Q: What does r2SCAN+rVV10 give for orthorhombic ZnSnN2 in Pna21?
A: The ΔH_f is -0.15 eV atom⁻¹.

Task: estimate the DFT (r2SCAN) result for rhombohedral Li5Al2CrNb2O10 in R-3m.
Answer: ΔH_f -2.71 eV atom⁻¹